{"formula": "CaPtAu2Ga4", "sg": "R-3m", "xc": "r²SCAN", "unscreened free-carrier plasma energy ħω_p [eV]": 6.05, "lowest bare plasma energy over all polarisations [eV]": 1.92, "energy of the lowest plasmon mode [eV]": 13.10, "−ε′/ε″ (633 nm)": 0.54, "fraction of incident sunlight absorbed by an opaque specimen [%]": 30, "light transmittance τv of a 10 nm layer [%]": 21}
{"formula": "In3AgMg2", "sg": "Pmm2, No. 25", "xc": "r²SCAN", "unscreened free-carrier plasma energy ħω_p [eV]": 7.91, "lowest bare plasma energy over all polarisations [eV]": 7.08, "energy of the lowest plasmon mode [eV]": 10.84, "−ε′/ε″ (633 nm)": 1.6, "fraction of incident sunlight absorbed by an opaque specimen [%]": 14, "light transmittance τv of a 10 nm layer [%]": 19}